Simulation summary

| Formula | Case | Theory | Remark | Result |
|---|---|---|---|---|
| perovskite (CaTiO₃)_8 cell with 1 O missing and Y occupying 2 of the Ti positions | lowest-energy configuration found, zero stress, space group P1 | r2SCAN+rVV10 | not checked against measurements | maximum oxygen offset with respect to its site in the ideal structure 0.94 Å |
| perovskite SrTiO₃:Hf (1 Hf_Ti per 4 f.u.) | (001)-oriented film, in-plane lattice parameters fixed to those of SrMoO₃, space group P1 | r2SCAN+rVV10 | not checked against measurements; for one orientation of the dopants | maximum oxygen offset with respect to its site in the ideal structure 0.33 Å |
| Ruddlesden-Popper Sr2TiO4 with 2 Hf for Ti in 4 formula units | lowest arrangement found, stress-free, space group P21/c | r2SCAN+rVV10 | not checked against measurements | maximum oxygen offset with respect to its site in the ideal structure 0.19 Å |
| perovskite SrTiO₃:Ca (4 Ca_Sr per 8 f.u.) | one quasi-random cell, (001) film clamped to the lattice of SrVO3, space group Pm | r2SCAN+rVV10 | not checked against measurements; for one orientation of the dopants | maximum oxygen offset with respect to its site in the ideal structure 0.40 Å |
| perovskite SrTiO3 with 1 Hf for Ti in 4 formula units | stress-free, space group P1 | r2SCAN+rVV10 | not checked against measurements; its symmetry isn't settled | maximum oxygen offset with respect to its site in the ideal structure 0.38 Å |
| Ruddlesden-Popper Sr2TiO4 with 4 Pb for Sr in 4 formula units | lowest arrangement found, stress-free, space group P21/m | r2SCAN+rVV10 | not checked against measurements | maximum oxygen offset with respect to its site in the ideal structure 0.65 Å |
| Ruddlesden-Popper Sr₃Ti₂O₇ supercell (2 f.u.) in which Zr replaces 1 of the Ti atoms | stress-free C2 structure | r2SCAN+rVV10 | not checked against measurements | maximum oxygen offset with respect to its site in the ideal structure 0.35 Å |
| perovskite SrTiO₃:Hf (1 Hf_Ti per 8 f.u.) | stress-free, space group R3 | r2SCAN+rVV10 | not checked against measurements | maximum oxygen offset with respect to its site in the ideal structure 0.28 Å |
| perovskite SrTiO3 with 1 Zr for Ti in 4 formula units | (001) film at -2% biaxial strain, space group P4 | r2SCAN+rVV10 | not checked against measurements; for one orientation of the dopants | maximum oxygen offset with respect to its site in the ideal structure 0.44 Å |
| perovskite (BaTiO₃)_8 cell with 1 O missing and Al occupying 2 of the Ti positions | space group P4mm, lowest-energy configuration sampled, fully relaxed at zero pressure | r2SCAN+rVV10 | not checked against measurements | maximum oxygen offset with respect to its site in the ideal structure 0.11 Å |
| perovskite SrTiO3 with 1 Mg for Sr in 4 formula units | stress-free, space group Pm | r2SCAN+rVV10 | not checked against measurements | maximum oxygen offset with respect to its site in the ideal structure 0.51 Å |
| SrTiO₃/SrSnO₃ superlattice (perovskite structure, (111) orientation) | (m, n) = (3, 1) cation layers, stress σ = 0, space group C2/m | r2SCAN+rVV10 | not checked against measurements | maximum oxygen offset with respect to its site in the ideal structure 0.27 Å |
| anatase-phase TiO₂ in which 2 La and 1 Mo replace Ti atoms in a cell of 8 formula units | lowest-energy configuration found, zero stress, space group P1 | r2SCAN+rVV10 | not checked against measurements; the anatase cell is probably only metastable; the anatase cell is partly reconstructed | maximum oxygen offset with respect to its site in the ideal structure 1.34 Å |
| anatase-phase TiO₂ in which 2 Sc and 1 W replace Ti atoms in a cell of 16 formula units | space group P4̄m2, lowest-energy configuration sampled, fully relaxed at zero pressure | r2SCAN+rVV10 | not checked against measurements; functionals give different space groups | maximum oxygen offset with respect to its site in the ideal structure 0.11 Å |
| perovskite CaTiO3 with 1 Y for Ti and 1 interstitial H in 8 formula units | lowest arrangement found, stress-free, space group P1 | r2SCAN+rVV10 | not checked against measurements | maximum oxygen offset with respect to its site in the ideal structure 0.77 Å; mean hydrogen–ligand distance 0.994 Å; shortest nearest-neighbour bond length at H sites 0.994 Å; effective number of neighbours coordinating hydrogen 1 |